Calculated properties

According to DFT-r2SCAN, intermetallic Pt2FeAl (I4/mmm, tetragonal) has an average volume per atom of 14.1 Å^3/atom.